We ran ωB97M-V//ωB97X-D3(BJ) on the gas-phase dissociation nPrCHO⁺ → nPr + HCO⁺ (parent molecule: butanal) (remark: not checked against measurements) and found that its ΔE_diss(0 K) is 2.03 eV. We ran ωB97M-V//ωB97X-D3(BJ) on the gas-phase dissociation SiHMeCl2⁺ → SiHMeCl⁺ + Cl (remark: not checked against measurements) and found that its ΔE_diss(0 K) is 1.46 eV. We ran ωB97M-V//ωB97X-D3(BJ) on the breakup of free CH3CHF⁺ into the CH3⁺ fragment ion and its neutral partner CHF (parent molecule: 1-fluoroethyl radical) (remark: not checked against measurements) and found that its ΔE_diss(0 K) is 5.72 eV. We ran ωB97M-V//ωB97X-D3(BJ) on the gas-phase dissociation InCl3(PMe3)⁻ → InCl2(PMe3)⁻ + Cl (remark: not checked against measurements) and found that its ΔE_diss(0 K) is 2.84 eV.